Computed values

Calculations on the dissociation of adsorbed SiCl₃CH₂CHCH₂ into adsorbed SiCl₂CH₂CHCH₂ and Cl on the Co/Si-terminated CoSi(100) surface with rev-vdW-DF2 (remark: not checked against measurements; an adsorbed state has a lower form, perhaps behind a barrier) yield a reaction energy for separately adsorbed reactants and products of -1.09 eV.
Calculations on the MoO₂(CH₃)Cl* + H* → MoO₂Cl* + CH₄* step on the (321) surface of Mo with r²SCAN+rVV10//rev-vdW-DF2 (remark: this method puts whole depositions too far uphill) yield a reaction energy for separately adsorbed reactants and products of 0.43 eV.